Simulation summary

## ordered ReS₀.₇₅Se₁.₂₅ [P3m1]
HISS results
calculated band gap: 0.00 eV

## La2TeS [P63/mmc]
HSE06 results
energy of formation: -2.10 eV per atom

## GaAl₃PAsSb₂ [Amm2]
LDA results
remark: doubtful: the gap is so narrow that the bands may be inverted
hole mass (harmonic mean over directions): 0.157 m_e

## WOF₃ [Cmcm]
rVV10 results
volume: 12.9 Å³ per atom

## Mn₃Sc₂HfGe₃ [Amm2]
PET-OMat-S (machine-learned potential) results
energy of formation: -0.57 eV per atom

## Bi₂Ga₂In₃ [C2/m]
AM05 results
density of states within about 0.2 eV of the Fermi level: 0.424 states/eV per atom

## Au₂ScLuO₆ [P2/m], ε_biax = +1.5% in the (100) plane
r²SCAN results
energy relative to the unstrained cell: 6.610 meV/atom
mean in-plane stress, positive in tension: 5.158 GPa

## NaBSiS₄ [I4̄]
PET-OMAD-S (machine-learned potential) results
shear modulus (Hill average): 16.27 GPa
Young's modulus (Hill average): 43.37 GPa
elastic constant C11: 81.43 GPa
elastic constant C12: 24.72 GPa
elastic constant C13: 32.29 GPa
elastic constant C33: 53.46 GPa

## Zn₃HgSeTe₃ [R3m], at 1 gigapascals
GW (G0W0@r²SCAN) results
calculated band gap: 0.76 eV

## ZnAgPt₂ [P4/mmm]
GGA-PBEsol results
resistivity at 300 K: 3.4 μΩ cm

## Mg2CdNd [Fm-3m]
MACE-MPA-0 (machine-learned potential) results
volume: 23.9 Å³ per atom

## VTiHfSi₆ [Cm]
vdW-DF results
volume: 15.2 Å³ per atom